Calculated properties

We ran HSE06 on r2SCAN geometries on an O atom (bonded to 2 Ga and 1 Zn; 3.30 Å from the defect) at interstitial H (charge +1; as a hydroxyl; nearest metals Zn at 2.6 Å, Ga at 2.8 Å, In at 2.8 Å, In at 2.8 Å and Ga at 2.9 Å) in amorphous 2:1:3 indium-gallium-zinc oxide (remark: such values missed their lab check; a learned potential made the glass; includes a lasting rearrangement of the glass) and found that its ¹⁷O NMR quadrupolar coupling parameter C_Q is 4.23 MHz.